When C1 Mo1 N1 Nb1 [R3m] is calculated with r2SCAN, the density of states N(E) averaged over approximately E$_{F}$ ± 0.2 eV is 0.373 states/eV per atom and the average Fermi velocity is 5.372 10⁵ m/s.